DFT results

According to DFT (r2SCAN), AlO3Rb3 (C2/m, monoclinic) has a ΔEf of -2.11 eV atom⁻¹. At the DFT (r2SCAN) level, Lu6Sb2V (Cmcm, orthorhombic) shows a ΔEf of -0.48 eV atom⁻¹. According to DFT (r2SCAN), NaTcF6 (R-3) has a volume per atom of 14.8 A^3/atom. At the DFT (r2SCAN) level, La2LiO6V (P21/c, monoclinic) shows a net magnetization of 0.00 μB per atom. According to r2SCAN, harmonic, Lu2MnPt2 (Immm, orthorhombic) has a lowest zone-centre optical mode frequency calculated with r2SCAN (negative if imaginary) of 94 cm^-1, a highest zone-centre mode frequency from r²SCAN, neglecting LO–TO splitting of 247 cm^-1, a r2SCAN frequency of the softest cell-doubling mode (imaginary shown as negative) of 60 cm^-1, a frequency of the leading phonon instability in r²SCAN (negative, 0 if no mode is unstable) of 0 cm^-1, a maximum phonon wavenumber at the r2SCAN level of 264 cm^-1 and an average phonon frequency (r2SCAN) of 114 cm^-1. According to DFT (r2SCAN), BeN3PZn (Cc, monoclinic) has a ΔEf of -0.84 eV atom⁻¹. According to r2SCAN+D4, CH3O2N3S (P-1, triclinic) has a calculated band-gap energy of 4.51 eV. At the DFT (r2SCAN) level, AsKNi (Pnma, orthorhombic) shows a ΔEf of -0.43 eV atom⁻¹.